Simulation summary

At the DFT (PBEsol) level, CrW2Ni9 (P-3m1) shows a CrNi₃–WNi₃ mixing energy (Pm-3m endmembers as reference) of -44.84 meV per atom, a Poisson's ratio (Voigt–Reuss–Hill average) of 0.328, a longitudinal sound velocity v_l (polycrystalline) of 5.671 km/s, a transverse acoustic velocity v_T in polycrystalline form of 2.867 km/s and a Debye temperature (elastic) of 425.1 K.